{"formula": "the reactant complex of the gas-phase oxidative addition Cu(hfac) + CH3CH2I → Cu(C2H5)(hfac)I", "case": "singlet; hfac: hexafluoroacetylacetonate", "xc": "PBE0-D3(BJ)//ωB97X-D3(BJ)", "remark": "not checked against measurements", "enthalpy at 298 K relative to the separated reactants [kJ/mol]": -109.4}
{"formula": "a-Ga2O3", "case": "Ga atom (bonded to 4 O; 3.30 Å from the defect) at interstitial H (charge +1; as a hydroxyl; nearest metals Ga at 2.4 Å, Ga at 2.7 Å, Ga at 3.1 Å, Ga at 3.3 Å and Ga at 3.3 Å)", "xc": "LAK on r²SCAN geometries", "remark": "such values missed their lab check; a learned potential made the glass", "quadrupole coupling C_Q of ⁷¹Ga [MHz]": 35.7}
{"formula": "monoclinic hafnium oxide", "sg": "P21/c, monoclinic", "case": "Te_O defect, charge +1, spin 1/2, on the O site with 3 Hf at a mean 2.08 Å, about C1 symmetry, nucleus: O with 3 Hf at 2.05 to 2.16 Å, 3.18 Å from the atom with the most spin", "xc": "hybrid DFT (HSE06)", "remark": "this charge is never the stable one", "net p spin on the atom (in its PAW sphere) [electrons]": 0.016}
{"formula": "Si0.5Ge0.5(100) (2×1), H-capped on every dimer atom, with 3.3 nm⁻² of the H exchanged for Cl", "case": "recoil ejection of SiCl from the surface, kick along the outward normal to the group SiCl as a whole, which has 2 Si-Si and 1 Si-Ge bonds to the surface and whose Si lies 2.00 Å below the highest atom, 1.22 nm² cell at 0 K, one trajectory after a recoil of 9.558 eV", "xc": "r²SCAN molecular dynamics", "force pulling the SiCl back (at 9.69 fs) [eV/Å]": 3.33, "force pulling the SiCl back (at 20.1 fs) [eV/Å]": 4.44, "force pulling the SiCl back (at 33.47 fs) [eV/Å]": 3.24, "force pulling the SiCl back (at 48.68 fs) [eV/Å]": 1.84, "force pulling the SiCl back (at 64.08 fs) [eV/Å]": 1.56, "force pulling the SiCl back (at 86.08 fs) [eV/Å]": 1.01}
{"formula": "cubic AlIn3As4", "sg": "P-43m, cubic", "case": "Rh_Al defect, an ordered alloy", "xc": "r²SCAN+rVV10", "remark": "this charge state isn't settled", "distance from the Rh atom to its nearest neighbour, As (charge 0) [Å]": 2.40, "displacement of the Rh atom from the lattice site (charge 0) [Å]": 0.01, "distance from the Rh atom to its nearest neighbour, As (charge -1) [Å]": 2.43, "displacement of the Rh atom from the lattice site (charge -1) [Å]": 0.01}
{"formula": "amorphous Ga-Zn-O with Ga:Zn = 2:1", "case": "Ga atom (bonded to 5 O; 3.95 Å from the defect) at interstitial H (charge +1; as a hydroxyl; nearest metals Zn at 2.4 Å, Ga at 2.4 Å, Ga at 2.5 Å, Zn at 2.6 Å and Ga at 2.7 Å)", "xc": "DFT (r2SCAN)", "remark": "such values missed their lab check; a learned potential made the glass", "quadrupole coupling C_Q of ⁷¹Ga [MHz]": 21.3, "field-gradient asymmetry η": 0.68}
{"formula": "added Ta atom in a-Ir45Ta55", "case": "relaxed from the largest voids, mean over sites", "xc": "PBEsol on r²SCAN geometries", "remark": "not checked against measurements; a learned potential made the glass", "solution energy (against bulk Ta) [eV]": 0.35}
{"formula": "cubic Mo3Si (trimolybdenum silicide)", "sg": "Pm-3n, cubic", "case": "Ir diffusion by exchange with a vacancy, on Mo's site, paired with a vacancy of Mo", "xc": "PBEsol on r²SCAN geometries", "remark": "not checked against measurements", "solute-vacancy binding energy (positive if they attract) [eV]": 0.84}
{"formula": "amorphous In-Zn-O with In:Zn = 1:1", "case": "In atom (bonded to 5 O; 3.54 Å from the defect) at interstitial H (charge -1; as H on metal; nearest metals Zn at 1.7 Å, Zn at 1.8 Å, Zn at 2.8 Å, Zn at 3.1 Å and In at 3.5 Å)", "xc": "HSE06 on r²SCAN geometries", "remark": "such values missed their lab check, which had only other elements; a learned potential made the glass; usually not the lowest form at this charge", "quadrupole coupling C_Q of ¹¹⁵In [MHz]": 217}
{"formula": "protolysis reaction InF3(g) + CH3CH(CH3)OH(g) → In(CH3CH(CH3)O)F2(g) + HF(g)", "xc": "collision-limit rate theory on r²SCAN-D4//ωB97X-D3(BJ)", "remark": "the same calculation in ωB97M-V missed its lab check on rates; no saddle was found, and the real rate may be far lower; the pair may be trapped as a complex", "log10 of an upper bound on the rate constant in cm³ molecule⁻¹ s⁻¹ (100 °C, high-pressure limit)": -12.2, "log10 of an upper bound on the rate constant in cm³ molecule⁻¹ s⁻¹ (200 °C, high-pressure limit)": -12.0, "log10 of an upper bound on the rate constant in cm³ molecule⁻¹ s⁻¹ (300 °C, high-pressure limit)": -11.8, "log10 of an upper bound on the rate constant in cm³ molecule⁻¹ s⁻¹ (400 °C, high-pressure limit)": -11.7}
{"formula": "wurtzite aluminum nitride", "case": "Hf_Al-Mg_Al pair, charge +1, spin 1/2, about Cs symmetry, nucleus: Al with 4 N at 1.89 to 1.90 Å, 2.85 Å from the atom with the most spin", "xc": "hybrid DFT (HSE06)", "remark": "the isotropic part lacks core polarization", "isotropic ²⁷Al hyperfine coupling a [MHz]": 9.20, "axial ²⁷Al hyperfine coupling b (A∥ = a + 2b) [MHz]": 0.44}
{"formula": "cation-codoped polar orthorhombic HfO2 containing Y (12.5% of cation sites) and W (6.25% of cation sites)", "case": "stress-free, one quasi-random Hf26Y4W2O64 cell, uniform polarization reversal with oxygen crossing the cation planes, through Pbcm", "xc": "r²SCAN+rVV10", "volume per cation site (at the transition state) [Å³]": 32.86, "calculated band gap (at the transition state) [eV]": 2.5}
{"formula": "hexagonal WC (tungsten carbide)", "sg": "P-6m2, hexagonal", "case": "Pt diffusion by exchange with a vacancy, on W's site, paired with a vacancy of W", "xc": "PBEsol on r²SCAN geometries", "remark": "not checked against measurements", "solute-vacancy binding energy (positive if they attract) [eV]": 0.92}
{"formula": "nitrogen-vacancy–hydrogen complex near the interface of Si3N4-capped polar Al0.25Ga0.75N", "case": "1.4 Å into the amorphous Si3N4 from interface 2, the N face, (000-1), of Al0.25Ga0.75N against Si3N4", "xc": "HISS", "remark": "one site in one model; not checked against measurements", "binding energy (positive if bound) relative to a free H atom (charge +1 before and after) [eV]": 0.80, "binding energy (positive if bound) relative to a free H atom (charge 0 before and after) [eV]": 3.75, "binding energy (positive if bound) relative to a free H atom (Fermi level at the CBM of Al0.25Ga0.75N) [eV]": 1.97}
{"formula": "2H-molybdenum disulfide", "sg": "P63/mmc, hexagonal", "case": "F_S-H_i pair, 2H polytype, at the measured lattice, charge -1, Cs symmetry, local vibrational mode: the 3rd highest of 4", "xc": "RPBE", "harmonic wavenumber [cm-1]": 804}
{"formula": "Co diffusion along the coherent interface of Cu(111) with two sheets of h-BN", "case": "matched at 1:1 surface cells, rotated by 0°, BN strained by 0.7% and 0.7%", "xc": "RPBE+D4", "remark": "the same calculation in r2SCAN missed its lab check; an idealized interface; its electronic state is unsure; its dispersion energy is unsure", "migration barrier of the Co interstitial or interstitialcy (along [-101]) [eV]": 0.48, "migration barrier of the Co interstitial or interstitialcy (along [1-21]) [eV]": 0.48}